DFT results

With DFT (r2SCAN), we obtain for RhAsS (space group No. 31) a magnetization M of 0.00 μB per atom.